Computed values

Formula  Space group  Case  Functional  Remark  Result  observed
marcasite iron ditelluride  -  -  rev-vdW-DF2  -  density of states within about 0.2 eV of the Fermi level 0.132 states/eV per atom  -
RbSbV2O6  I-42m  -  r²SCAN  -  volume 11.4 Å³/atom  -
RbTaI6  R-3m  -  LMBJ  -  electron effective mass 2.44 m_e  -
In3Al2P5  R3m  -3% biaxial strain in the (11-20) plane  GGA-PBEsol  -  volume 22.5 Å³/atom  -
KTO (KTaO3)  Pm-3m  +2% (110) biaxial strain  GLLB-SC  -  electron effective mass 0.53 m_e  unstrained KTaO3 (perovskite, Pm-3m): electron mass 0.8 m_e (density-of-states, Seebeck coefficient)
LiLa2NbO6  P21/c  -  GGA-PBEsol  -  bulk modulus 103 GPa  -
V3Ta3Ti2  Immm  -  SG4  -  density of states within about 0.2 eV of the Fermi level 1.580 states/eV per atom  -
ordered Tl2Si0.5Ge0.5S5  P1  -  HSE  doubtful  hole mass (harmonic mean over directions) 0.947 m_e  -
ordered CaMgSi0.75Ge0.25  I4mm  +1.5% (001) biaxial strain  r2SCAN0  -  theoretical smallest direct gap 1.228 eV  -
MnP-type zirconium monotelluride  Pnma  sheared by +3% between the [010] and [001] axes  HSE  -  theoretical band gap 0.00 eV  -
ScSb3Se4Te2  -  sheet, +3% uniaxial strain in its plane, at right angles to a shortest lattice vector  r²SCAN  -  theoretical smallest direct gap 1.440 eV  -
CuAg2SbTe4  I-42m  -  WC  -  density of states within about 0.2 eV of the Fermi level 0.444 states/eV per atom  -